Relaxed structures from a DFT study of interstitial C near the interface of nitrided SiO2 on 4H-SiC(11-20)

They can include metastable forms and reference structures, such as a clean host or a free molecule. Learned potentials proposed many of the starting structures, and made any amorphous part.

A periodic cell (C69H4N12O60Si107, charge -2), relaxed in r2SCAN:
252
Lattice="10.6618 0 0 0 10.0772 0 0.2082 1.0451 27.3764" pbc="T T T"
Si 2.633 0.169 0.623
C 2.72 2.126 0.584
Si 0.936 2.874 0.642
Si 9.935 5.387 0.696
Si 6.194 7.811 0.712
C 6.294 9.681 0.728
Si 8.018 0.366 0.759
Si 6.268 2.835 0.791
Si 4.586 5.275 0.791
Si 0.929 7.843 0.778
N 7.849 2.122 0.929
N 0.865 4.641 0.866
N 6.207 4.59 0.912
N 4.62 7.027 0.921
N 10.012 7.138 0.929
N 1.006 9.604 0.875
C 8.927 4.659 2.146
C 3.613 9.654 2.148
Si 0.066 0.234 2.19
Si 5.369 0.257 2.218
C 0.034 2.122 2.153
Si 3.577 2.739 2.218
Si 8.905 2.766 2.188
C 3.575 4.635 2.233
Si 1.811 5.268 2.211
Si 7.161 5.276 2.209
C 1.873 7.148 2.225
C 7.201 7.163 2.16
Si 3.643 7.747 2.219
Si 8.977 7.795 2.2
C 8.955 9.69 2.204
C 5.342 2.14 2.263
Si 2.713 0.21 3.725
C 2.686 2.113 3.746
Si 0.909 2.747 3.737
Si 9.814 5.275 3.74
Si 6.297 7.793 3.738
C 6.28 9.685 3.747
Si 8.064 0.242 3.76
C 8.056 2.145 3.771
Si 6.265 2.762 3.779
C 0.928 4.639 3.761
C 6.278 4.655 3.772
Si 4.488 5.27 3.772
C 4.516 7.168 3.775
C 9.829 7.174 3.765
Si 0.956 7.789 3.761
C 0.933 9.682 3.757
Si 0.053 0.235 5.296
Si 5.387 0.236 5.286
C 0.042 2.13 5.295
C 5.372 2.131 5.307
Si 3.592 2.748 5.291
Si 8.931 2.758 5.306
C 3.599 4.637 5.302
C 8.933 4.646 5.289
Si 1.823 5.27 5.292
Si 7.16 5.28 5.298
C 1.841 7.165 5.293
C 7.175 7.172 5.281
Si 3.618 7.795 5.294
Si 8.948 7.798 5.295
C 3.608 9.682 5.276
C 8.94 9.685 5.297
C 2.707 2.131 6.838
C 8.039 2.134 6.848
Si 0.933 2.756 6.831
Si 6.262 2.76 6.838
C 0.939 4.643 6.833
C 6.27 4.647 6.837
Si 4.494 5.275 6.831
Si 9.828 5.279 6.824
C 4.506 7.169 6.83
C 9.839 7.17 6.826
Si 0.952 7.796 6.824
Si 6.282 7.799 6.816
C 0.944 9.684 6.839
C 6.274 9.685 6.823
Si 2.719 10.314 6.824
Si 8.05 10.315 6.831
C 7.176 7.173 8.347
C 5.372 2.136 8.373
C 10.706 2.132 8.375
Si 3.598 2.76 8.376
Si 8.932 2.759 8.381
C 3.605 4.647 8.37
C 8.939 4.646 8.367
Si 1.831 5.279 8.361
Si 7.166 5.283 8.362
C 1.844 7.171 8.352
Si 3.618 7.801 8.361
Si 8.95 7.799 8.353
C 3.609 9.688 8.363
C 8.943 9.686 8.367
Si 5.384 10.318 8.353
Si 10.717 10.316 8.378
C 2.705 2.135 9.926
C 8.036 2.136 9.925
Si 0.927 2.756 9.912
Si 6.262 2.764 9.9
C 0.94 4.644 9.902
C 6.276 4.652 9.903
Si 4.502 5.283 9.895
Si 9.827 5.276 9.899
C 4.517 7.177 9.898
C 9.847 7.17 9.885
Si 0.962 7.798 9.886
Si 6.292 7.804 9.878
C 0.95 9.685 9.927
C 6.281 9.689 9.883
Si 2.723 10.315 9.908
Si 8.057 10.319 9.903
C 5.378 2.15 11.435
C 8.928 4.642 11.449
C 3.624 4.659 11.437
Si 1.839 5.271 11.423
Si 7.157 5.289 11.432
C 1.858 7.177 11.409
C 7.187 7.184 11.409
Si 3.637 7.804 11.434
Si 8.974 7.804 11.415
C 8.946 9.694 11.441
Si 5.402 10.325 11.408
C 10.699 2.13 11.452
Si 8.917 2.749 11.468
Si 3.591 2.768 11.459
C 3.616 9.698 11.453
Si 10.721 10.309 11.471
C 9.897 7.173 12.95
C 6.3 9.696 12.946
C 2.663 2.147 13.043
Si 0.889 2.726 13.011
Si 6.249 2.775 12.983
C 0.936 4.63 12.976
C 6.271 4.664 13.017
Si 4.487 5.293 12.99
Si 9.849 5.287 12.952
C 4.563 7.176 13.003
Si 1.002 7.794 12.961
Si 6.328 7.803 12.962
Si 2.709 10.34 12.997
Si 8.074 10.3 13.004
C 8.017 2.128 13.051
C 0.959 9.681 13.077
N 2.023 7.111 14.233
N 10.576 2.01 14.332
N 5.221 2.147 14.267
N 3.497 4.631 14.311
N 7.331 7.143 14.27
N 9.019 9.583 14.346
Si 1.887 5.377 14.403
Si 8.945 7.822 14.423
Si 5.348 10.458 14.356
Si 8.992 2.768 14.539
Si 3.638 2.878 14.464
C 9.003 4.672 14.543
Si 7.246 5.385 14.459
Si 3.6 7.824 14.461
C 3.656 9.688 14.474
Si 10.607 10.332 14.557
H 3.146 10.04 15.382
O 6.353 10.11 15.562
O 0.925 5.163 15.726
O 9.653 7.119 15.738
H 8.417 2.279 15.812
O 6.462 4.938 15.805
Si 9.983 5.508 15.908
O 4.204 7.318 15.885
O 3.117 2.531 15.99
O 0.46 9.902 16.074
O 4.142 4.683 17.119
Si 6.402 10.017 17.141
Si 5.727 5.045 17.221
Si 3.311 3.327 17.407
O 9.532 5.069 17.397
Si 4.637 7.594 17.414
O 7.798 9.364 17.549
O 5.154 9.111 17.612
O 6.39 1.417 17.741
Si 0.544 9.992 17.706
O 5.827 6.557 17.771
O 0.389 1.465 18.102
O 1.887 3.595 18.091
O 6.386 3.988 18.24
O 1.973 9.472 18.262
O 3.399 7.341 18.418
O 4.194 2.495 18.489
O 10.091 9.165 18.556
Si 5.802 2.553 18.699
Si 0.918 2.678 19.015
Si 9.851 5.041 18.984
Si 8.531 9.3 18.983
O 0.422 6.046 19.31
Si 2.744 8.511 19.324
O 10.282 3.544 19.417
O 7.88 8.038 19.738
O 8.584 5.524 19.872
O 8.246 10.604 19.906
O 3.973 9.26 20.048
O 6.26 2.303 20.202
O 1.76 2.166 20.287
O 1.767 7.928 20.468
Si 0.646 6.8 20.739
Si 8.412 6.896 20.744
Si 7.19 1.204 20.951
O 9.883 7.438 21.186
O 6.138 10.134 21.438
Si 4.554 9.769 21.467
O 3.716 1.029 21.764
Si 2.321 1.823 21.756
O 1.043 5.758 21.897
O 7.421 6.723 21.988
O 8.035 1.974 22.077
O 9.665 4.208 22.429
O 1.155 0.967 22.492
O 2.674 3.137 22.629
O 4.274 8.621 22.561
O 6.98 4.283 22.712
Si 8.324 3.34 22.954
Si 10.802 5.153 23.139
Si 6.796 5.813 23.205
O 5.257 6.328 23.478
Si 4.936 7.894 23.846
O 10.154 6.381 23.932
O 6.378 8.55 24.063
Si 1.032 10.827 24.101
Si 2.306 3.401 24.188
O 1.244 4.584 24.172
O 2.025 9.625 24.496
O 7.583 5.968 24.608
O 10.201 10.562 24.565
C 8.785 3.006 24.669
O 1.623 2.08 24.82
O 7.647 10.484 25.002
O 3.589 3.737 25.103
Si 9.051 6.484 25.103
O 8.853 8.118 25.055
O 9.39 4.041 25.234
O 4.022 8.194 25.165
Si 7.47 8.899 25.19
Si 8.972 1.319 25.273
Si 2.878 9.173 25.783
Si 4.035 3.982 26.633
O 9.477 6.156 26.636
O 6.884 8.411 26.62
O 3.409 10.487 26.646
O 5.585 3.461 26.848
H 0.405 3.61 26.786
O 1.875 8.389 26.787
O 9.213 1.155 26.882
O 4.107 5.611 26.859
H 5.983 11.077 27.204

A periodic cell (C69H4N12O60Si107, charge -1, net moment 1 μB), relaxed in r2SCAN:
252
Lattice="10.6618 0 0 0 10.0772 0 0.2082 1.0451 27.3764" pbc="T T T"
Si 2.64 0.172 0.612
C 2.728 2.13 0.576
Si 0.945 2.88 0.629
Si 9.942 5.391 0.688
Si 6.202 7.813 0.707
C 6.302 9.683 0.725
Si 8.026 0.37 0.752
Si 6.277 2.84 0.779
Si 4.594 5.28 0.783
Si 0.935 7.848 0.774
N 7.856 2.124 0.925
N 0.873 4.646 0.865
N 6.215 4.595 0.91
N 4.628 7.031 0.925
N 10.02 7.141 0.933
N 1.014 9.608 0.874
C 0.043 2.126 2.144
C 8.935 4.663 2.144
C 3.62 9.658 2.147
Si 0.073 0.238 2.181
Si 5.377 0.261 2.209
Si 3.585 2.742 2.204
Si 8.913 2.77 2.176
C 3.583 4.639 2.23
Si 1.818 5.273 2.204
Si 7.169 5.28 2.202
C 1.878 7.154 2.228
C 7.206 7.168 2.163
Si 3.648 7.751 2.215
Si 8.983 7.798 2.197
C 8.962 9.694 2.204
C 5.35 2.144 2.254
Si 2.719 0.217 3.719
C 2.695 2.117 3.736
Si 0.918 2.75 3.724
Si 9.821 5.279 3.734
Si 6.3 7.796 3.736
C 6.286 9.689 3.744
Si 8.07 0.246 3.753
C 8.064 2.149 3.764
Si 6.272 2.765 3.766
C 0.936 4.643 3.758
C 6.284 4.659 3.77
Si 4.494 5.273 3.766
C 4.519 7.174 3.779
C 9.832 7.179 3.769
Si 0.958 7.792 3.759
C 0.94 9.685 3.756
Si 0.06 0.239 5.29
Si 5.393 0.238 5.278
C 0.05 2.133 5.286
C 5.38 2.134 5.298
Si 3.599 2.75 5.278
Si 8.938 2.761 5.295
C 3.604 4.64 5.3
C 8.939 4.65 5.287
Si 1.826 5.272 5.289
Si 7.164 5.282 5.295
C 1.842 7.17 5.298
C 7.176 7.176 5.287
Si 3.621 7.796 5.296
Si 8.95 7.799 5.295
C 3.614 9.685 5.277
C 8.945 9.688 5.299
C 2.715 2.133 6.829
C 8.046 2.137 6.839
Si 0.938 2.757 6.821
Si 6.269 2.761 6.828
C 0.941 4.645 6.833
C 6.273 4.65 6.836
Si 4.495 5.277 6.83
Si 9.829 5.28 6.823
C 4.504 7.173 6.838
C 9.836 7.174 6.835
Si 0.951 7.796 6.827
Si 6.28 7.799 6.818
C 0.947 9.685 6.838
C 6.276 9.687 6.823
Si 2.721 10.316 6.82
Si 8.054 10.32 6.828
C 5.378 2.138 8.363
C 10.712 2.134 8.366
Si 3.602 2.76 8.368
Si 8.934 2.759 8.373
C 3.605 4.649 8.369
C 8.938 4.648 8.367
Si 1.829 5.278 8.364
Si 7.163 5.282 8.364
C 1.839 7.173 8.362
C 7.171 7.176 8.355
Si 3.614 7.8 8.368
Si 8.947 7.798 8.362
C 3.609 9.689 8.367
C 8.943 9.687 8.37
Si 5.386 10.321 8.353
Si 10.719 10.317 8.376
C 2.709 2.137 9.918
C 8.04 2.137 9.917
Si 0.929 2.755 9.907
Si 6.263 2.765 9.895
C 0.937 4.644 9.903
C 6.272 4.653 9.904
Si 4.497 5.282 9.9
Si 9.822 5.276 9.904
C 4.51 7.179 9.909
C 9.839 7.172 9.897
Si 0.955 7.796 9.895
Si 6.286 7.802 9.888
C 0.946 9.685 9.928
C 6.277 9.69 9.885
Si 2.721 10.318 9.912
Si 8.055 10.32 9.905
C 10.701 2.131 11.445
C 5.379 2.15 11.428
C 3.617 4.659 11.438
Si 1.831 5.269 11.432
Si 7.149 5.288 11.44
C 1.849 7.177 11.419
C 7.178 7.184 11.419
Si 3.63 7.801 11.449
Si 8.964 7.802 11.429
C 8.938 9.694 11.447
Si 5.397 10.325 11.413
Si 8.917 2.748 11.467
Si 3.59 2.767 11.458
C 8.922 4.643 11.451
C 3.609 9.698 11.459
Si 10.716 10.311 11.478
C 6.29 9.695 12.949
C 2.662 2.147 13.039
C 8.015 2.129 13.046
Si 0.887 2.725 13.013
Si 6.246 2.774 12.985
C 0.928 4.629 12.979
C 6.263 4.664 13.019
Si 4.479 5.293 12.998
Si 9.841 5.286 12.962
C 4.552 7.175 13.013
C 9.887 7.174 12.96
Si 0.994 7.792 12.975
Si 6.318 7.801 12.976
Si 2.702 10.34 13.006
Si 8.067 10.302 13.014
C 0.948 9.68 13.078
N 2.013 7.109 14.241
N 10.571 2.009 14.326
N 5.217 2.145 14.26
N 3.488 4.63 14.311
N 7.322 7.142 14.277
N 9.009 9.584 14.35
Si 1.878 5.375 14.414
Si 8.935 7.822 14.44
Si 5.342 10.458 14.367
Si 8.988 2.77 14.543
Si 3.634 2.877 14.472
C 8.994 4.673 14.547
Si 7.236 5.383 14.469
Si 3.59 7.824 14.477
C 3.646 9.689 14.481
Si 10.599 10.333 14.566
H 3.138 10.043 15.389
O 6.351 10.105 15.563
O 0.913 5.159 15.729
O 9.645 7.117 15.746
H 8.409 2.275 15.81
O 6.449 4.931 15.806
Si 9.973 5.505 15.922
O 4.2 7.316 15.891
O 3.116 2.528 15.991
O 0.455 9.899 16.072
O 4.137 4.679 17.117
Si 6.402 10.017 17.148
Si 5.721 5.042 17.23
Si 3.308 3.324 17.415
O 9.518 5.061 17.402
Si 4.636 7.593 17.423
O 7.799 9.363 17.547
O 5.151 9.111 17.61
O 6.387 1.421 17.733
Si 0.543 9.988 17.711
O 5.828 6.555 17.769
O 0.385 1.462 18.096
O 1.879 3.591 18.086
O 6.384 3.987 18.244
O 1.975 9.469 18.256
O 3.397 7.338 18.421
O 4.193 2.492 18.492
O 10.09 9.157 18.553
Si 5.802 2.55 18.703
Si 0.913 2.673 19.015
Si 9.843 5.034 18.992
Si 8.531 9.295 18.985
O 0.414 6.043 19.306
Si 2.742 8.51 19.327
O 10.278 3.537 19.418
O 7.877 8.031 19.733
O 8.577 5.516 19.879
O 8.25 10.599 19.906
O 3.972 9.258 20.049
O 6.264 2.296 20.203
O 1.762 2.159 20.28
O 1.76 7.928 20.464
Si 0.642 6.799 20.734
Si 8.407 6.893 20.747
Si 7.195 1.197 20.953
O 9.879 7.432 21.187
O 6.143 10.127 21.438
Si 4.557 9.769 21.467
Si 2.328 1.823 21.749
O 3.726 1.034 21.759
O 1.044 5.753 21.89
O 7.418 6.722 21.992
O 8.038 1.969 22.08
O 9.67 4.192 22.43
O 1.165 0.964 22.488
O 2.674 3.141 22.619
O 4.273 8.626 22.565
O 6.979 4.282 22.715
Si 8.322 3.34 22.95
Si 10.806 5.147 23.127
Si 6.791 5.812 23.206
O 5.252 6.326 23.478
Si 4.937 7.893 23.844
O 10.148 6.365 23.927
O 6.38 8.547 24.066
Si 1.042 10.826 24.094
Si 2.309 3.399 24.178
O 1.233 4.57 24.172
O 2.022 9.616 24.498
O 7.573 5.969 24.613
O 10.207 10.572 24.556
C 8.767 3.004 24.674
O 1.642 2.073 24.818
O 7.652 10.476 25.015
O 3.592 3.747 25.093
Si 9.049 6.471 25.098
O 8.86 8.108 25.055
O 4.029 8.192 25.17
Si 7.476 8.888 25.187
Si 8.977 1.314 25.268
O 9.351 4.037 25.264
Si 2.884 9.17 25.779
Si 4.042 3.988 26.618
O 9.48 6.156 26.637
O 6.894 8.402 26.624
O 3.416 10.485 26.645
O 5.592 3.465 26.84
H 0.406 3.618 26.775
O 1.886 8.388 26.793
O 9.223 1.159 26.881
O 4.114 5.615 26.857
H 5.993 11.078 27.198

A periodic cell (C69H4N12O60Si107), relaxed in r2SCAN:
252
Lattice="10.6618 0 0 0 10.0772 0 0.2082 1.0451 27.3764" pbc="T T T"
Si 2.631 0.169 0.61
C 2.709 2.126 0.586
Si 8.003 0.4 0.716
Si 0.949 2.88 0.664
Si 9.99 5.389 0.729
Si 6.199 7.812 0.729
C 6.294 9.683 0.713
Si 6.259 2.847 0.79
Si 4.587 5.28 0.801
Si 0.94 7.841 0.796
N 7.849 2.147 0.917
N 0.901 4.638 0.897
N 6.199 4.598 0.937
N 4.625 7.035 0.918
N 10.017 7.138 0.929
N 1.002 9.603 0.862
C 8.938 4.665 2.138
C 3.616 9.658 2.138
Si 0.071 0.238 2.181
Si 5.373 0.264 2.212
C 0.035 2.126 2.151
Si 3.583 2.741 2.221
Si 8.906 2.773 2.186
C 3.587 4.639 2.246
Si 1.834 5.272 2.239
Si 7.165 5.28 2.217
C 1.88 7.153 2.242
C 7.206 7.169 2.169
Si 3.649 7.753 2.222
Si 8.978 7.801 2.197
C 8.958 9.702 2.151
C 5.348 2.145 2.269
Si 2.716 0.218 3.721
Si 8.066 0.25 3.737
C 2.691 2.117 3.743
Si 0.916 2.752 3.738
Si 9.822 5.283 3.744
Si 6.299 7.798 3.747
C 6.285 9.69 3.739
C 8.061 2.151 3.762
Si 6.269 2.767 3.779
C 0.935 4.645 3.772
C 6.289 4.66 3.781
Si 4.5 5.273 3.781
C 4.519 7.175 3.78
C 9.83 7.185 3.765
Si 0.957 7.795 3.771
C 0.935 9.687 3.751
Si 0.058 0.241 5.292
Si 5.393 0.24 5.282
C 0.047 2.134 5.289
C 5.379 2.135 5.304
Si 3.598 2.751 5.288
Si 8.937 2.762 5.3
C 3.605 4.641 5.306
C 8.939 4.651 5.288
Si 1.827 5.274 5.303
Si 7.165 5.284 5.307
C 1.842 7.171 5.303
C 7.176 7.178 5.29
Si 3.62 7.797 5.302
Si 8.949 7.802 5.298
C 3.612 9.686 5.274
C 8.943 9.69 5.283
C 2.714 2.134 6.832
C 8.046 2.138 6.838
Si 0.938 2.758 6.828
Si 6.268 2.762 6.835
C 0.941 4.646 6.839
C 6.274 4.651 6.84
Si 4.497 5.278 6.839
Si 9.83 5.282 6.829
C 4.504 7.174 6.84
C 9.836 7.176 6.833
Si 0.95 7.798 6.833
Si 6.28 7.801 6.824
C 0.945 9.687 6.835
C 6.276 9.688 6.821
Si 2.72 10.318 6.823
Si 8.053 10.321 6.824
C 5.378 2.139 8.365
C 10.711 2.134 8.368
Si 3.603 2.761 8.373
Si 8.935 2.76 8.375
C 3.606 4.649 8.373
C 8.938 4.648 8.367
Si 1.83 5.279 8.37
Si 7.164 5.284 8.37
C 1.839 7.174 8.365
C 7.171 7.177 8.357
Si 3.614 7.801 8.374
Si 8.946 7.799 8.364
C 3.608 9.69 8.366
C 8.943 9.688 8.364
Si 5.386 10.322 8.355
Si 10.718 10.319 8.377
C 2.71 2.137 9.919
C 8.041 2.137 9.916
Si 0.931 2.756 9.909
Si 6.264 2.765 9.898
C 0.938 4.645 9.905
C 6.272 4.654 9.905
Si 4.498 5.283 9.905
Si 9.823 5.277 9.905
C 4.51 7.18 9.912
C 9.839 7.172 9.897
Si 0.955 7.797 9.899
Si 6.286 7.803 9.891
C 0.946 9.686 9.927
C 6.277 9.69 9.884
Si 2.721 10.318 9.913
Si 8.054 10.321 9.903
C 10.702 2.131 11.446
C 5.38 2.15 11.428
C 8.923 4.643 11.448
C 3.619 4.66 11.441
Si 1.833 5.27 11.434
Si 7.151 5.288 11.441
C 1.85 7.177 11.421
C 7.178 7.185 11.421
Si 8.965 7.802 11.43
C 8.938 9.694 11.445
Si 5.397 10.326 11.412
Si 8.918 2.748 11.466
Si 3.591 2.768 11.46
Si 3.63 7.802 11.455
C 3.61 9.699 11.458
Si 10.715 10.311 11.476
C 6.29 9.695 12.948
C 2.663 2.148 13.04
C 8.016 2.128 13.044
Si 0.889 2.726 13.012
Si 6.249 2.774 12.983
C 0.931 4.629 12.979
C 6.265 4.663 13.017
Si 4.481 5.293 13.001
Si 9.844 5.286 12.956
C 4.553 7.176 13.023
C 9.888 7.173 12.962
Si 0.996 7.791 12.977
Si 6.318 7.801 12.978
Si 2.701 10.341 13.004
Si 8.067 10.3 13.012
C 0.948 9.68 13.074
N 2.014 7.11 14.245
N 10.573 2.008 14.326
N 5.22 2.145 14.26
N 3.492 4.629 14.316
N 7.323 7.141 14.279
Si 1.882 5.374 14.411
Si 8.936 7.82 14.441
N 9.01 9.582 14.351
Si 5.336 10.458 14.36
Si 8.989 2.767 14.538
Si 3.638 2.877 14.469
C 8.996 4.669 14.537
Si 7.241 5.381 14.462
Si 3.588 7.828 14.487
C 3.642 9.692 14.48
Si 10.6 10.332 14.556
H 3.136 10.051 15.386
O 6.331 10.095 15.565
O 0.918 5.153 15.728
H 8.41 2.277 15.808
O 6.457 4.923 15.8
O 9.642 7.108 15.751
Si 9.977 5.495 15.903
O 4.183 7.343 15.921
O 3.132 2.525 15.995
O 0.464 9.896 16.064
O 4.151 4.684 17.125
Si 6.414 10.018 17.142
Si 5.736 5.045 17.222
Si 3.328 3.324 17.41
O 9.525 5.018 17.38
Si 4.656 7.598 17.443
O 7.83 9.379 17.51
O 6.414 1.42 17.737
O 5.186 9.11 17.66
Si 0.562 9.969 17.693
O 5.852 6.557 17.763
O 0.416 1.436 18.115
O 1.898 3.587 18.087
O 6.402 3.995 18.244
O 1.986 9.429 18.239
O 4.215 2.495 18.496
O 3.449 7.332 18.484
O 10.116 9.13 18.542
Si 5.824 2.556 18.691
Si 8.555 9.276 18.94
Si 0.947 2.658 19.01
Si 9.857 4.993 18.957
O 0.405 6.031 19.28
Si 2.74 8.504 19.34
O 10.308 3.517 19.432
O 7.892 7.999 19.664
O 8.586 5.454 19.855
O 8.279 10.562 19.896
O 3.917 9.32 20.081
O 6.307 2.301 20.193
O 1.804 2.17 20.284
O 1.745 7.906 20.473
Si 0.62 6.779 20.705
Si 8.386 6.85 20.669
Si 7.221 1.178 20.913
O 9.844 7.373 21.187
O 6.164 10.125 21.426
Si 4.565 9.824 21.465
O 3.794 1.119 21.796
Si 2.365 1.855 21.751
O 1.007 5.703 21.861
O 7.331 6.648 21.864
O 8.082 1.938 22.056
O 1.223 0.951 22.475
O 2.63 3.185 22.64
O 9.645 4.125 22.626
O 4.283 8.694 22.578
O 6.955 4.203 22.752
Si 8.281 3.272 22.957
Si 10.817 5.157 23.13
Si 6.688 5.786 23.088
O 5.142 6.302 23.362
Si 4.883 7.865 23.816
O 10.158 6.392 23.915
O 6.395 8.36 24.1
Si 0.999 10.851 24.068
Si 2.286 3.405 24.207
O 1.163 4.553 24.231
O 10.093 10.763 24.379
O 8.477 2.781 24.498
O 1.852 9.586 24.562
O 1.616 2.068 24.823
C 7.557 5.84 24.768
O 7.511 10.485 24.933
O 8.904 8.273 25.048
Si 8.825 1.335 25.133
O 3.564 3.757 25.112
O 3.972 8.208 25.124
Si 9.188 6.683 25.16
Si 7.425 8.905 25.197
O 6.96 5.154 25.59
Si 2.827 9.167 25.782
Si 4.027 3.981 26.644
O 9.689 6.141 26.591
O 6.934 8.4 26.643
O 3.382 10.486 26.619
O 9.096 1.315 26.722
H 0.409 3.633 26.803
O 1.888 8.354 26.819
O 5.54 3.396 26.899
O 4.115 5.608 26.87
H 5.955 11.07 27.202
